Calculated properties

Task: estimate the LDA result for a neutral thallium-site vacancy in a sheet of Tl₂O (cell size N_atoms = 36) (remark: doubtful).
Answer: net spin moment of the cell 0.000 μB and largest spin moment on one atom 0.000 μB

Task: estimate the LDA result for tantalum-site antimony in TaMoS₄ (space group P-6m2, no. 187) (doped with 14.3% antimony).
Answer: density of states within about 0.4 eV of the Fermi level 0.227 states/eV per atom

Task: estimate the GGA-PBEsol result for RbKAg8Te3Se3 (space group Pmm2).
Answer: mean distance from Rb to its 4 nearest neighbours 3.478 Å

Q: What does vdW-DF-cx give for Ga₃P₂As (space group P3m1, no. 156) (remark: doubtful: it includes the strain energy of another functional's geometry)?
A: The formation energy is -0.36 eV/atom.

Q: What does GGA-PBE give for a (11-20)-oriented surface of AgIn (space group P-6m2, no. 187) (8.1 Å thin film)?
A: The mean distance to the nearest neighbour is 2.878 Å, the distance between the film's outermost nuclei is 6.643 Å and the shortest distance between two atoms is 2.838 Å.

Q: What does GGA-PBE give for TiO₂ (space group P4₂/nmc, no. 137) (remark: doubtful)?
A: The hole mass (harmonic mean over directions) is 1.175 m_e.
In the lab, TiO2 (anatase, I41/amd) shows a hole mass of 0.8 m_e.

Task: estimate the SevenNet-0 (machine-learned potential) result for the neutral nitrogen interstitial in YB₆ (space group Pm-3m, no. 221) (28-site supercell, μ_Y at the Y-rich limit).
Answer: formation energy 0.06 eV

Task: estimate the GGA-PBE result for a thin (100)-oriented layer of In₃PAsSb (film thickness ca. 9 Å, Miller indices {100} referred to the underlying tetragonal lattice).
Answer: lattice constant a 4.431 Å, lattice constant b 18.75 Å, mean distance to the nearest neighbour 2.650 Å and height between the outermost atoms 7.299 Å

Q: What does GGA-PBE give for an atomically thin sheet of WMoSTe₃ (space group C2/m, no. 12) (2 layers thick)?
A: The computed smallest direct gap is 1.025 eV.

Task: estimate the r²SCAN result for Ta3Ti (space group Fm-3m).
Answer: density of states within about 0.4 eV of the Fermi level 1.514 states/eV per atom

Q: What does r²SCAN give for Si₂CGe (space group P3m1, no. 156)?
A: The density of states within about 0.2 eV of the Fermi level is 0.125 states/eV per atom.

Q: What does r²SCAN give for a (001)-oriented surface of MgAg₂ (space group Cmcm, no. 63) (4.8 Å thin film)?
A: The computed band gap is 0.00 eV.

Q: What does r2SCAN+rVV10 give for TiAlAs (space group Fdd2)?
A: The density of states within about 0.2 eV of the Fermi level is 0.323 states/eV per atom.

Q: What does LDA give for the neutral lithium interstitial in Cu₄NH (space group P-42m, no. 111) ((001) biaxial strain ε = +1.2%, 24-atom cell, relative to the pure elements) (remark: doubtful: it includes the strain energy of another functional's geometry)?
A: The formation energy is -0.93 eV.

Q: What does GGA-PBE give for a (001)-oriented surface of RuIn₃ (space group P4₂/mnm, no. 136) (7.4 Å thin film)?
A: The mean distance to the nearest neighbour is 2.708 Å, the distance between the film's outermost nuclei is 7.095 Å and the shortest distance between two atoms is 2.640 Å.

Task: estimate the MACE-MPA-0 (machine-learned potential) result for spinel ZnIn₂O₄.
Answer: formation energy -1.67 eV/atom